DFT results

Within r2SCAN+rVV10, the etch step (*Si)2(*SiCl)GeCl + HCl(g) → (*Si)(*SiCl)GeCl2 + *SiH (HCl breaking the Ge-Si back bond; Ge in place of the reacting Si atom) on mono-Cl-terminated Si(100)-(2×1) (one Cl bonded to each dimer atom) (1.18 nm^2 surface supercell) is found to have a ΔZPE of activation from the adsorbed state of -0.06 eV, a zero-point vibrational energy correction to the TS energy, with separated reactants as the zero of energy of -0.04 eV, a zero-point correction to the adsorption energy before reaction of 0.03 eV and a zero-point vibrational energy correction to the reaction energy, separated reactants to product of 0.06 eV. H atom transfer from adsorbed CH2C(CH)N to the Si-terminated CoSi2(111) surface, leaving CHC(CH)N* was studied in rev-vdW-DF2 (remark: this method missed its lab check), where its Ea from the adsorbed reactant equals 1.05 eV. Within r2SCAN+rVV10, the reaction [C2H3O2]* + MoO2Cl2 → Cl* + [C2H3O2]MoO2Cl* at a full inhibitor layer of acetic acid (bound by AcOH → C2H3O2* + ½ H2; 7.4 per nm²) on clean W(110) surface (simulation cell cross-section 1.48 nm²) (remark: not checked against measurements; an unconfirmed saddle; the adsorbed precursor is ionized, so this holds only at about one per cell) is found to have an Ea from the adsorbed state of 1.99 eV. Boron trapped by the rhodium vacancy in orthorhombic rhodium silicide (Pnma) (B adjacent to 3 Si and 2 Rh, including the cost of creating the vacancy, B2H6 as B source with H2 as by-product, elemental reservoir for the removed Rh) was studied in RPBE on rescaled r2SCAN geometries (remark: not checked against measurements), where its solution energy E_sol excluding zero-point energy equals 3.68 eV and its ZPE-corrected solution energy (ZPE from r2SCAN) equals 3.35 eV.